Calculated properties

With r²SCAN, we obtain for Bi2PuO4Cl [P4/mmm] a μ_0M_s of 0.40 T and a degree of spin polarisation at the Fermi energy of 82 %.